Computed values

SiCl2 adsorbed on δ-Ni2Si(100) (b < a < c setting) with Ni termination by rev-vdW-DF2 -> d(Si_ads–Ni_surf), shortest 2.19 Å, d(Cl_ads–Ni_surf), shortest 2.32 Å, longest intra-adsorbate Cl-Si bond length 2.20 Å
SiH4/NiAl(110), clean surface, coverage 1.08 per nm², intact by r²SCAN+rVV10 (remark: partly dissociated, with a bond stretched by over 18%) -> length of the shortest adsorbate-to-surface Si-Ni bond 2.30 Å, length of the shortest adsorbate-to-surface H-Ni bond 1.54 Å, largest adsorption-induced change in Si-H bond length 0.293 Å
adsorbate cyclo[C(CH2CH3)(SiI2)CHCHCHCH] on a NiSi(111) slab with Ni and Si both in the terminating layer by rev-vdW-DF2 -> d(Si_ads–Ni_surf), shortest 2.19 Å, d(I_ads–Si_surf), shortest 2.74 Å, d(C_ads–Si_surf), shortest 1.91 Å, r_max(C–C), adsorbate-internal bonds 1.58 Å, r(C–Si) within the adsorbate 1.92 Å, longest intra-adsorbate Si-I bond length 2.70 Å
Ni(100) with adsorbed SiH4 and no other surface species or termination layer, coverage 1.04 per nm², reacted: split into SiH (on Ni) and 3 × H (on Ni), 3 Si-H bonds opened by vdW-DF2 -> length of the shortest adsorbate-to-surface Si-Ni bond 2.29 Å